single niobium atom on the (111) face of aluminum by transition-state theory on PBEsol with r2SCAN+rVV10's prefactor (remark: the same calculation in r2SCAN+rVV10 missed its lab check on barriers; functionals disagree on its spin) -> adatom hop rate per path along the easy diffusion direction at 25 °C 3.1e+10 s⁻¹, adatom hop rate per path along the easy diffusion direction at 100 °C 7.5e+10 s⁻¹
Au/Cu(100) (single adatom, 3% biaxial tensile strain) by transition-state theory on PBEsol with r2SCAN+rVV10's prefactor (remark: not checked against measurements) -> adatom hop rate per path along the easy diffusion direction at 25 °C 8.0 s⁻¹, adatom hop rate per path along the easy diffusion direction at 100 °C 1600 s⁻¹, adatom hop rate per path along the easy diffusion direction at 250 °C 650000 s⁻¹, adatom hop rate per path along the easy diffusion direction at 400 °C 1.8e+07 s⁻¹
single niobium atom on the (110) face of tungsten by transition-state theory on r2SCAN+rVV10 (remark: this method missed its lab check on barriers) -> adatom hop rate per path along the easy diffusion direction at 25 °C 37 s⁻¹, adatom hop rate per path along the easy diffusion direction at 100 °C 5100 s⁻¹, adatom hop rate per path along the easy diffusion direction at 250 °C 1.4e+06 s⁻¹, adatom hop rate per path along the easy diffusion direction at 400 °C 3.2e+07 s⁻¹
single Mn atom adsorbed on Ru(0001) at a biaxial strain of −1.5% by transition-state theory on RPBE with r2SCAN+rVV10's prefactor (remark: not checked against measurements; only a scale, as the barrier is under 3 kT) -> adatom hop rate per path along the easy diffusion direction at 400 °C 1.9e+11 s⁻¹